Within DFT-r2SCAN, magnesium fluorozirconate (C2/m) is found to have a direction-averaged n(0) of 1.399.
rubidium magnesium antimonide (RbMg4Sb3) (R-3m) was studied in PET-MAD-S 1.6+D3(BJ) (machine-learned potential), where its volume equals 30.6 Å³/atom.
Within PBEsol+SOC, CaPdH6 (R-3m) is found to have a ΘD (elastic) of 454.9 K.
Au4In7Pd (P-43m) was studied in DFT-r2SCAN, where its density equals 10.28 g cm⁻³, its average distance from each atom to its closest neighbor equals 2.811 Å, its lattice parameter a equals 6.498 Å, its mean In–neighbor distance (4 nearest neighbors) equals 2.815 Å and its mean Pd–neighbor distance (4 nearest neighbors) equals 2.807 Å.
Within rVV10, ordered Zr0.75Ti0.25Te2 (R-3m) is found to have a formation energy from the elements of -0.77 eV/atom.
h-boron nitride (uniaxial strain ∥ [1-100]: -0.75%) was studied in r²SCAN+rVV10, where its lattice parameter a equals 2.488 Å, its density equals 2.346 g cm⁻³, its average distance from each atom to its closest neighbor equals 1.436 Å, its min. B–1NN distance equals 1.436 Å, its longest B bond length in the first coordination shell equals 1.441 Å and its mean transverse normal strain equals 0.089 %. Measurements on unstrained BN (hexagonal (B12), P63/mmc) find a = 2.51, c = 6.7 Å. Measurements on unstrained BN (hexagonal, P63/mmc) find a density of 2.27 g/cm³ (ceramic, sintered).
PbMg2GePAs3 (P1) was studied in HISS, where its theoretical minimum direct band gap equals 1.544 eV, its mh* (harmonic average over directions) equals 0.275 m_e, its Hill-averaged shear modulus GH equals 29.17 GPa, its E_Hill equals 75.23 GPa, its Poisson's ratio (Voigt–Reuss–Hill average) equals 0.290 and its longitudinal acoustic velocity (polycrystalline average) equals 4.571 km s⁻¹.
Within DFT (LDA), ordered Mg2Sn0.5Si0.5O4 (P3m1) is found to have a volume of 11.0 Å³/atom.